crystal  space group  case  functional  remark  result  measured
Ni(HCO3)2  Pbca  -  r2SCAN+U  -  bulk modulus 43 GPa  -
Ni5Cu10C2  P3m1  -  r²SCAN  -  formation energy 0.09 eV per atom  -
Rb5Ti3ON5  Ima2  -  r2SCANh  -  formation energy -1.16 eV per atom  -
SrY2Sc2Si2S  P4/nmm  compare: mixture  RPBE against the same mixture relaxed again  -  energy in RPBE above the mixture of its competing phases 29 meV per atom  -
Mo3OTe3  R-3  -  r²SCAN  -  largest atomic moment 0.14 μB; magnetisation 0.07 T; size of the spin polarisation at Fermi level 19 %; lead of parallel spins over the best other order 4.2 meV per magnetic atom  -
α-zinc(II) sulfate  -  -  r²SCAN  -  formation energy -1.54 eV per atom  formation enthalpy -983 kJ/mol (298 K)
CsMo20Sb8P16  P-6m2  -  GGA-PBEsol  -  mean surface energy of the equilibrium shape 0.42 J/m²; share of the equilibrium shape on its main form of face 82 %; flatness of the equilibrium shape 8.61; elongation of the equilibrium shape 1; sphericity of the equilibrium shape 0.47  -
Hf4C3Bi2  R-3m  -  r²SCAN  -  magnetic moment 0.00 μB per atom  -
PdTi8As4Te8  R3m  -  r²SCAN  -  volume 24.0 Å³ per atom  -
Zn7HfPO4N5  Cc  -  HSE  -  theoretical least direct gap 2.57 eV; density 6.22 g/cm³; energy above competing phases 75 meV/atom  -
Ti4NiGa10Ge  I4/mmm  -  r²SCAN  -  magnetic moment 0.00 μB per atom  -
ordered CuGaGe0.5Si0.5S4  C2  -  HSE  -  formation energy -0.64 eV per atom  -
ScAl7P8  P3m1  -  r²SCAN  -  bulk modulus 86 GPa  -
cadmium germanium nitride (CdGeN2)  I-42d  -  HSE06+D3  -  theoretical band gap 2.18 eV  -
Sc7O6N2(001) surface  Cmcm  -  r²SCAN  -  work function 2.24 eV  -
K3InF6  Pn-3  -  r²SCAN  -  formation energy -2.98 eV per atom  -
CuBe3AlO5(10-11) surface  R3m  -  GGA-PBEsol  may be polar  surface energy 1.48 J/m²  -
Zr4ON3  Cmmm  -  r²SCAN  -  volume 12.1 Å³ per atom  -
NaGa2HfSiN5  Pm  -  HSE  -  theoretical least direct gap 2.04 eV  -
Lu4Sc2Hf4C8Bi  P2/m  -  r²SCAN  -  shear modulus 60 GPa; Young's modulus 152 GPa  -
Ba2Nb2TeO10  Pbca  -  r²SCAN  -  depth of the self-trapped hole's level 2.08 eV; hole self-trapping energy 0.75 eV  -
Mg2Zn5O7  I4/mmm  -  HSE  -  theoretical least direct gap 4.35 eV; density 6.00 g/cm³; energy above competing phases 93 meV/atom  -
K11Zr26N39  P-1  -  r²SCAN  -  density 4.97 g/cm³; energy above competing phases 36 meV/atom; cohesive energy 6.06 eV/atom; states at Fermi level 0.28 per eV per atom  -
ScThO3  Pnma  (100) surface  r2SCAN+rVV10  -  surface energy 0.57 J/m²  -